First-principles data

crystal & symmetry & theory & band center ε_4p − E$_{VBM}$ of occupied Br states [eV] \\
\hline
HgUBr$_3$ & R$\bar{3}$ & r2SCAN+rVV10 & -4.03 \\